First-principles data

crystal; symmetry; system; theory; calculated minimum direct energy gap [eV]
WMoS4; -; 2D slab, +1% biaxial strain in its plane; PBE0@PBE; 2.857
In5P4As; R3m; +6.75% shear strain between [0001] and [1-100]; HSE06; 0.932
3R-MoSSe; -; -1% biaxial strain in the (0001) plane; HSE06@PBE; 2.276
ScGaSi2O7; C2; -; HSE03; 5.548
K2TaNbO6; P4/mmm; -; PBE0@PBE; 4.585
Ge2Si3; C2/m; -2% biaxial strain in the (001) plane; LDA; 0.797
ScPb2SbO6; Fm-3m, cubic; -; HSEsol; 4.064
HfPtS4; P2/m, monoclinic; +2.4% biaxial strain in the (100) plane; LDA; 0.783